| Compound | Space group | System | Method | Remark | Result |
|---|---|---|---|---|---|
| reaction AlH₃I* + Cu* → AlH₂I* + CuH* on Al-terminated θ-CuAl₂(001) | - | - | rev-vdW-DF2 | this method missed its lab check; the surface itself rearranges | E_act vs. separately adsorbed reactants 0.28 eV |
| a-InGaZnO₄ cooled at a rate of 270 × 10¹² K/s | - | O atom (bonded to 3 In at 2.03 to 2.28 Å), undefected host, quenched structure no. 8 | r2SCAN with semicore states | such values missed their lab check; a learned potential made the glass | ¹⁷O quadrupolar coupling constant C_Q -3.42 MHz |
| initially bare diamond(100), with symmetric dimers (2×1), after adsorbing 19.8 H per nm² | - | 1.01 nm² cell | HSE06//r2SCAN+rVV10 | a rebuilt layer, which a real surface needn't reach; r2SCAN+rVV10 missed its lab check on level shifts; r2SCAN+rVV10's magnetism here may be an artefact | highest occupied energy level of the slab with respect to vacuum -4.76 eV; E_CBM − E_vac of the slab -0.52 eV |
| bare Mo(110) | - | ordered monolayer of the alkyne C10H18 (R-C≡CH → RCC* + ½ H2, R = octyl), 3.58 molecules per nm², 1 per cell | BEEF-vdW on rev-vdW-DF2 geometries | not checked against measurements | monolayer formation energy per molecule from the uncoated substrate and the vapor (negative values favorable) -3.51 eV; work function Φ of the uncoated substrate 4.79 eV |
| the reaction CH3CH2OH* → CH3CHOH* + H* on Ru(0001) precovered with 1.9 (EtCp) per nm² | - | 1.59 nm² cell | optB88-vdW//rev-vdW-DF2 | not checked against measurements | reaction energy with each species adsorbed separately -0.09 eV |
| beta-gallia | C2/m | N interstitial defect (Nᵢ), spin-polarized, total moment 1 μB at charge state 0 and 0 μB at charge state -1, not the lowest-energy structure but a metastable one at charge state -1 | DD-r2SCAN | such values missed their lab check | vertical photoionization energy for electron emission from charge state -1 2.39 eV |
| gas-phase dissociative electron attachment e⁻ + As(SiMe3)Cl2 → AsCl2 + SiMe3⁻ | - | - | ωB97M-V//ωB97X-D3(BJ) | not checked against measurements | minimum energy thermochemically required for the reaction at 0 K 1.88 eV |
| C54 titanium disilicide | Fddd | migration of the Ta_Ti–v_Ti pair, path: the lowest for long-range travel | DFT (r2SCAN) | not checked against measurements | migration barrier 4.96 eV |
| Mo adatom on Si-terminated A15 Mo3Si(210) | - | unreconstructed surface, lowest-energy termination | DFT (PBEsol) | the same calculation in r2SCAN missed its lab check on pure metals' adatoms; this ideal face wouldn't be stable in equilibrium | migration energy along [001] 1.72 eV; activation energy Q for [001] diffusion, formation plus migration, at exact stoichiometry and 300 °C 2.23 eV; migration barrier across [001] 3.02 eV; effective diffusion barrier across [001], formation energy plus migration barrier, stoichiometric crystal at 300 °C 3.53 eV |
| Ru(EtCp)2 adsorbed on a free monolayer of MoS2, with one top S in 16 missing | - | coverage 0.72 per nm², intact | HSE06-D3//r2SCAN+rVV10 | not checked against measurements; the gap nearly closes, so it's sensitive to the cell and method | Ead (negative values indicate attraction to the surface) -1.14 eV |
| SiI3CH2CHCH2 adsorbed on Si-terminated NiSi2(111) | - | - | r2SCAN+rVV10//rev-vdW-DF2 | the same calculation in rev-vdW-DF2 missed its lab check | adsorption energy, with more negative values meaning stronger binding -1.44 eV; formation energy ΔEf with respect to gaseous CH₄, SiH₄, HI and H₂ -0.36 eV |
| an interstitial O2 molecule in amorphous In-Ga-Zn oxide (In:Ga:Zn = 3:2:1) | - | at a site beside a void where it rests at charge 0 as a triplet O2 molecule, with O bonded to In at 2.63 Å, and O bonded to no metal | HISS | a learned potential made the glass; not checked against measurements, and a related check on crystals missed; one site in one model | (2-/0) level's depth below the conduction band minimum 1.10 eV; (-/0) level's depth below the conduction band minimum 1.61 eV; (2-/-) level's depth below the conduction band minimum 0.58 eV |
| clean W(110) | - | reaction [C5H14NSi]* + Hf(NMe2)4 → NMe2* + [C5H14NSi]Hf(NMe2)3* (Hf(NMe2)4 = tetrakis(dimethylamido)hafnium) at a full inhibitor layer of (dimethylamino)trimethylsilane (bound by SiMe3(NMe2) → SiC5H14N* + ½ H2; 2.0 per nm²), 1.48 nm² supercell | rev-vdW-DF2//r2SCAN+rVV10 | not checked against measurements | ETS relative to the separated reactants 1.95 eV; ΔE‡ (from the adsorbed state) 2.52 eV; final-state energy with products adsorbed, relative to reactants at infinite separation 0.44 eV |
| Ni(CH2CHCH2)Cp adsorbed on Ni/Si-terminated NiSi(010) (axes b < a < c) | - | - | optB88-vdW//rev-vdW-DF2 | the same calculation in rev-vdW-DF2 missed its lab check on binding energies | harmonic Gibbs free energy of adsorption at 10 Pa and 200 °C -0.81 eV; harmonic Gibbs free energy of adsorption at 10 Pa and 300 °C -0.52 eV; harmonic Gibbs free energy of adsorption at 10 Pa and 400 °C -0.24 eV |
| TiN(111)/orthorhombic Hf₀.₅Zr₀.₅O₂/TiN(111) stack | - | Hf atom (bonded to 5 O at 1.99 to 2.63 Å and 2 Ti at 2.94 to 3.65 Å; 2.8 Å into the orthorhombic Hf0.5Zr0.5O2 from the electrode's outer plane that the polarization points away from) in a stack | LAK ΔSCF on r2SCAN geometries | atoms' shifts narrowly missed their lab check; one small model of the interface; the stack's own moments are left out; a final state screened by an electron from the metal, up to 1 eV under the poorly screened one; the oxide's binding energies are probably too high | offset of the solid's Fermi-referenced Hf 4f binding energy from the vacuum-referenced Hf 4f ionization energy of gaseous HfF₄ -8.81 eV |
| amorphous oxide of In and Zn in the atomic ratio 1:3 | - | Zn atom (neighbours O at 1.94, 1.98, 1.99 and 2.08 Å; nearest metal Zn at 2.69 Å), undefected host, quenched structure no. 4 | HSE06 ΔSCF on r2SCAN geometries | not checked against measurements; a learned potential made the glass | XPS chemical shift ΔEb of the Zn 2p level relative to its mean in the defect-free film -0.13 eV |
| amorphous oxide of In and Ga in the atomic ratio 1:1 | - | Ga atom (with a share of the trapped electrons; neighbours O at 1.84, 1.94 and 2.07 Å; nearest metal Ga at 2.45 Å; 1.44 Å from the defect) at an O vacancy (charge 0; the missing O was bonded to 1 In and 2 Ga; nearest metals Ga at 1.4 Å, Ga at 1.6 Å, In at 2.6 Å, In at 3.8 Å and In at 3.9 Å) | DFT (r2SCAN) | a learned potential made the glass | gain ΔNs in sphere-integrated s-state occupation, referenced to the same atom in the defect-free system 0.15 |
| thermal WSi₂ ALD on WSi₂(112) (tetragonal, Si-terminated) with the precursor W((CH₃)₃CN)2(N(CH₃)₂)2 followed by the co-reactant Si₃H₈ | - | doses: 10 Pa for 2 s then 100 Pa for 10 s, with 5 s purges | a mean-field microkinetic model on r2SCAN+rVV10//rev-vdW-DF2 (worse than guessing on published processes) | this model missed its lab check; growth from the precursor alone may be false; the model has no sink for the precursor's carbon, so any that stays limits growth; saturation is unsure, as dense layers rebuild the surface; no growth of WSi2, with solid Si3N4 favoured; that may be false, as this functional puts deposition too far uphill; not yet steady | net number of Si atoms deposited per unit area per cycle at 200 °C 0.00 atoms/nm²; net number of W atoms deposited per unit area per cycle at 200 °C 0.00 atoms/nm²; net number of Si atoms deposited per unit area per cycle at 300 °C 0.024 atoms/nm²; net number of W atoms deposited per unit area per cycle at 300 °C 0.012 atoms/nm² |
| wurtzite aluminium nitride | P6₃mc | vacancy-C pair (v_Al–C_N), charge -1, spin 1/2, about Cs symmetry, nucleus: N with 3 Al at 1.87 to 1.89 Å, with the most spin | hybrid DFT (HSE06) | this charge is never the stable one | site-projected net spin of p character (PAW sphere) 0.501 electrons |
| MnP-type palladium monogermanide | - | structure optimized with r2SCAN, axes chosen so that c > a > b | DFT (PBEsol) | - | ρλ along the a axis at constant λ 13.5 ×10⁻¹⁶ Ω m²; product of bulk resistivity and electron mean free path for current along b, with constant mean free path 14.2 ×10⁻¹⁶ Ω m²; product of bulk resistivity and electron mean free path for current along c, with constant mean free path 19.5 ×10⁻¹⁶ Ω m²; constant-mean-free-path ρλ (harmonic mean over the three principal axes) 15.3 ×10⁻¹⁶ Ω m² |
| SiH₂(SiH₃)-SiH₃ + H2O (F⁻-assisted aqueous Si–Si cleavage, Si cluster model) | - | microsolvated by 3 additional H2O, c(etchant) = 1 mol/L, direct path without an adduct | DLPNO-CCSD(T)/CBS//B3LYP-D4 plus ωB97M-V/SMD solvation | this method missed its lab check; no saddle was found, so a constrained structure stands in for it | relative Gibbs free energy of transition state 1 at 25 °C (Si–O bond making, Si–Si bond breaking and H transfer, separated reactants = 0) 120.9 kJ mol⁻¹ |
| reaction of the OH⁻ anion with SiF₃–GeH₃ (model compound for SiGe) that cleaves the Si–Ge linkage in water | - | 1 M etchant, 3 more waters treated explicitly, associative channel | ωB97M-V/C-PCM//B3LYP-D4 | this method missed its lab check; the change with temperature is unreliable; ωB97M-V's barriers for Ge and SiGe are far above those from measured etch rates | common logarithm of the transition-state theory (TST) rate per bond per second in 1 molar etchant at 80 °C 4.7 |
| RP-type layered perovskite Sr₃Zr₂O₇ | - | (001) film at 0% biaxial strain, space group Cmc21 | r2SCAN+rVV10 | not checked against measurements | fractional contribution of oxygen to the valence band edge 0.95; proportion of the conduction band edge derived from zirconium states 0.86; proportion of the conduction band edge derived from strontium states 0.09; proportion of the conduction band edge derived from oxygen states 0.05 |
| gas-phase reaction GeH(NMe2)3 → Ge(NMe2)3 + H | - | - | a collision-limit estimate on CCSD(T)//PBE0-D3(BJ) | not checked against measurements | log₁₀ of the upper-bound high-pressure-limit rate coefficient in s⁻¹ at 200 °C -20.9; log₁₀ of the upper-bound high-pressure-limit rate coefficient in s⁻¹ at 300 °C -14.3; log₁₀ of the upper-bound high-pressure-limit rate coefficient in s⁻¹ at 400 °C -9.7 |
| thermal ALD process for TaSi₂ with TaBr₅ as the first precursor and Si₃H₈ as the second reactant on Si-terminated TaSi₂(10-12) | - | doses: 10 Pa for 2 s then 100 Pa for 10 s, with 5 s purges | a mean-field microkinetic model on optB88-vdW//rev-vdW-DF2 (worse than guessing on published processes) | this model missed its lab check; some by-products' volatility is assumed; saturation is unsure, as dense layers rebuild the surface; no growth of TaSi2; that may be false, as this functional puts deposition too far uphill | net number of Si atoms deposited per unit area per cycle at 100 °C 0.00 atoms/nm²; net number of Ta atoms deposited per unit area per cycle at 100 °C 0.00 atoms/nm² |
| the reaction CH3CH(CH2)NC(CH3)NCH(CH3)CH3* → CH3CH(CH)NC(CH3)NCH(CH3)CH3* + H* on Co(0001) | - | - | harmonic transition-state theory on rev-vdW-DF2 | this method missed its lab check on barriers | log10(k1/s⁻¹), forward step, T = 200 °C 8.9; log10(k1/s⁻¹), forward step, T = 300 °C 9.7; log10(k1/s⁻¹), forward step, T = 400 °C 10.3; log10(k_rev/s⁻¹) at 300 °C, per site at unit coverages 7.8 |
| niobium metal | Im-3m | hop of a single Mn impurity into an adjacent Nb vacancy, d = 2.86 Å, Δ(x, y, z) = (0.5, 0.5, 0.5) in fractional coordinates | r2SCAN + a wind-force scattering model | this method missed its lab check; its sign is often wrong in transition metals | wind effective valence times resistivity, K, with the current parallel to the atomic jump (negative sign for a wind force along the electron flow) 44 μΩ·cm |
| P21/c phase of Hf₀.₅Zr₀.₅O₂ | - | coherent with the (101) plane of the polar phase at +3% biaxial strain, in its own most stable orientation, one SQS supercell (Hf₁₆Zr₁₆O₆₄) | r2SCAN+rVV10 | not checked against measurements | short lattice constant of the pseudocubic cell 5.011 Å; intermediate edge length of the pseudocubic cell 5.132 Å; longest pseudocubic lattice parameter 5.191 Å |
| V + Pt system (two neutral atoms in free space) | - | pair energy minus the sum of the isolated-atom energies, lowest state found | scalar-relativistic Hartree-Fock | not checked against measurements; lacks spin-orbit coupling, which matters here | interatomic potential at 1.6 Å 8.847 eV; interatomic potential at 1.8 Å 3.508 eV; interatomic potential at 2 Å 0.999 eV |
| the gas-phase dissociative ionization e⁻ + GaCl3(AsH3) → GaCl3 + AsH3⁺ + 2 e⁻ | - | - | PBE0-D3(BJ)//ωB97X-D3(BJ) | not checked against measurements | minimum energy thermochemically required for the reaction at 0 K 10.29 eV |
| gas-phase dissociative electron attachment e⁻ + Al(vinyl)3 → Al(vinyl)2 + C2H3⁻ | - | - | CCSD(T)//ωB97X-D3(BJ) | not checked against measurements | minimum energy thermochemically required for the reaction at 0 K 3.30 eV |
| cubic indium(III) phosphide | F-43m | Sn atom occupying a P lattice site (Sn_P), charge state -1 | PBEsol (partly with r2SCAN force constants) + T-matrix | not checked against measurements; the defect's scattering is probably a little low; a weak resonance can come from the cell's size | resonance frequency for phonon scattering 1.3 THz |